Computed values

MACE-MPA-0 (machine-learned potential) gives Mg incorporated on the Ag sublattice in tetragonal Au5Ag (P4/mmm, no. 123) (1 in 4) a ΔE_sub of -1.2 eV.